Compound	Case	Theory	Remark	Surface energy referenced to the bulk and molecular H2 [J/m2]
alpha-Ge (001) surface	film thickness: 8.5 Å, termination: H	revPBE+D3(BJ)	doubtful: it includes the strain energy of another functional's geometry	0.971